We ran DFT (r2SCAN) on Y₂Ni₄PtGe₃ (No. 115) and found that its absorption of a small sphere in water (400 to 700 nm) is 23 μm²/μm³ and its absorption of a small sphere in water (700 to 1350 nm) is 6.3 μm²/μm³. When MgTi₂Pt₂ (No. 127) is calculated with DFT (r2SCAN), the absorption of a small sphere in water (400 to 700 nm) is 17 μm²/μm³ and the absorption of a small sphere in water (700 to 1350 nm) is 4.7 μm²/μm³. When Pd₇Ge₂Sb (No. 139) is calculated with DFT (r2SCAN), the absorption of a small sphere in water (400 to 700 nm) is 19 μm²/μm³ and the absorption of a small sphere in water (700 to 1350 nm) is 6.0 μm²/μm³. When Ba2PdPtGa6 (R-3m) is calculated with DFT (r2SCAN), the absorption of a small sphere in water (400 to 700 nm) is 13 μm²/μm³ and the absorption of a small sphere in water (700 to 1350 nm) is 3.4 μm²/μm³. We ran DFT (r2SCAN) on LaCu₄P₃ (No. 123) and found that its absorption of a small sphere in water (400 to 700 nm) is 20 μm²/μm³ and its absorption of a small sphere in water (700 to 1350 nm) is 7.8 μm²/μm³. When actinium dihydride (No. 225) is calculated with DFT (r2SCAN), the absorption of a small sphere in water (400 to 700 nm) is 27 μm²/μm³ and the absorption of a small sphere in water (700 to 1350 nm) is 22 μm²/μm³. We ran DFT (r2SCAN) on V3Si2 (P4/mbm) and found that its absorption of a small sphere in water (400 to 700 nm) is 14 μm²/μm³ and its absorption of a small sphere in water (700 to 1350 nm) is 4.5 μm²/μm³. We ran DFT (r2SCAN) on SrNiRhGa2 (I-4m2) and found that its absorption of a small sphere in water (400 to 700 nm) is 22 μm²/μm³ and its absorption of a small sphere in water (700 to 1350 nm) is 6.2 μm²/μm³. We ran DFT (r2SCAN) on YNiSi (No. 187) and found that its absorption of a small sphere in water (400 to 700 nm) is 36 μm²/μm³ and its absorption of a small sphere in water (700 to 1350 nm) is 3.7 μm²/μm³. When Rh3Zn2Ge2 (R-3m) is calculated with DFT (r2SCAN), the absorption of a small sphere in water (400 to 700 nm) is 19 μm²/μm³ and the absorption of a small sphere in water (700 to 1350 nm) is 6.6 μm²/μm³. We ran DFT (r2SCAN) on Ni₆Au₂NS (No. 166) and found that its absorption of a small sphere in water (400 to 700 nm) is 16 μm²/μm³ and its absorption of a small sphere in water (700 to 1350 nm) is 7.3 μm²/μm³. We ran DFT (r2SCAN) on ScCoNiP₂ (No. 119) and found that its absorption of a small sphere in water (400 to 700 nm) is 16 μm²/μm³ and its absorption of a small sphere in water (700 to 1350 nm) is 4.4 μm²/μm³. We ran DFT (r2SCAN) on ZrPtZn (Cmcm) and found that its absorption of a small sphere in water (400 to 700 nm) is 16 μm²/μm³ and its absorption of a small sphere in water (700 to 1350 nm) is 6.0 μm²/μm³. We ran DFT (r2SCAN) on Co4Pd3 (I4/mmm) and found that its absorption of a small sphere in water (400 to 700 nm) is 15 μm²/μm³ and its absorption of a small sphere in water (700 to 1350 nm) is 2.7 μm²/μm³. We ran DFT (r2SCAN) on Hf₂RhIr (No. 63) and found that its absorption of a small sphere in water (400 to 700 nm) is 14 μm²/μm³ and its absorption of a small sphere in water (700 to 1350 nm) is 4.5 μm²/μm³. When Ca2CoRh4B4 (Fmmm) is calculated with DFT (r2SCAN), the absorption of a small sphere in water (400 to 700 nm) is 17 μm²/μm³ and the absorption of a small sphere in water (700 to 1350 nm) is 4.3 μm²/μm³. When chalcopyrite TlCuSe₂ is calculated with DFT (r2SCAN), the absorption of a small sphere in water (400 to 700 nm) is 19 μm²/μm³ and the absorption of a small sphere in water (700 to 1350 nm) is 7.6 μm²/μm³. We ran DFT (r2SCAN) on NbFe₄Ga (No. 216) and found that its absorption of a small sphere in water (400 to 700 nm) is 12 μm²/μm³ and its absorption of a small sphere in water (700 to 1350 nm) is 3.8 μm²/μm³. When Ba3Cu2Zn4 (P-6m2) is calculated with DFT (r2SCAN), the absorption of a small sphere in water (400 to 700 nm) is 34 μm²/μm³ and the absorption of a small sphere in water (700 to 1350 nm) is 5.5 μm²/μm³. We ran DFT (r2SCAN) on La₅CO₄ (No. 87) and found that its absorption of a small sphere in water (400 to 700 nm) is 34 μm²/μm³ and its absorption of a small sphere in water (700 to 1350 nm) is 20 μm²/μm³. When SrY3Mg4 (P4/mmm) is calculated with DFT (r2SCAN), the absorption of a small sphere in water (400 to 700 nm) is 25 μm²/μm³ and the absorption of a small sphere in water (700 to 1350 nm) is 7.8 μm²/μm³. We ran DFT (r2SCAN) on CaAuGa3 (Cmcm) and found that its absorption of a small sphere in water (400 to 700 nm) is 16 μm²/μm³ and its absorption of a small sphere in water (700 to 1350 nm) is 5.7 μm²/μm³. When Zr3NiRh2Zn3 (P-62m) is calculated with DFT (r2SCAN), the absorption of a small sphere in water (400 to 700 nm) is 13 μm²/μm³ and the absorption of a small sphere in water (700 to 1350 nm) is 5.4 μm²/μm³. When BaMo2H8 (Cm) is calculated with DFT (r2SCAN), the absorption of a small sphere in water (400 to 700 nm) is 13 μm²/μm³ and the absorption of a small sphere in water (700 to 1350 nm) is 4.9 μm²/μm³.